According to r²SCAN+rVV10, the (110) chalcopyrite CuGaS2 surface has an IP of 5.52 eV.

At the DFT-r2SCAN level, Pd6AuHg (C2/m) shows a bulk modulus B_0 of 167 GPa.

As measured, Ca3SiO5 (phase not stated) has a formation enthalpy of -2881 kJ/mol (298 K). At the DFT-r2SCAN level, Ca3SiO5 (No. 186) shows a formation energy of -3.27 eV per atom.

At the r²SCAN+U level, Cu3Ge2Nb2O12 (No. 12) shows a calculated minimum direct band gap of 1.83 eV and a calculated fundamental gap including spin–orbit effects of 1.78 eV.

At the DFT-r2SCAN level, Na2Sc24Sb6N21 (P-31m) shows a formation energy of -1.84 eV per atom.

At the DFT-r2SCAN level, the (001) surface of Ba2PtScO3 (P4/nmm) shows a work function of 1.64 eV.

At the DFT-HSE06 level, MgNi7Sn4O16 (No. 166) shows a mass per unit volume of 6.22 g/cm^3 and an energy above the lowest-energy combination of other phases of 51 meV per atom.

According to r²SCAN, against HSE06's band edges, a substitutional Na impurity at the Ca site (Na_{Ca}) in Ca4CdO5 (No. 87) has an acceptor transition level of the dopant relative to the valence-band maximum of 0.68 eV and an energy separation between the deepest defect level and the nearest band edge of 0.68 eV.